Calculated properties

Compound & Space group & Method & Arithmetic mean of the Voigt and Reuss shear moduli [GPa] & E_VRH [GPa] & Voigt-Reuss-Hill Poisson ratio ν_VRH & Longitudinal acoustic velocity (polycrystalline average) [km s⁻¹] & Shear sound speed (polycrystalline) [km s⁻¹] & Debye temperature (elastic) [K] \\
\hline
monoclinic ScNa₂SbSe₄ & P2/m, #10 & vdW-DF & 23.64 & 58.69 & 0.241 & 4.069 & 2.376 & 264.1 \\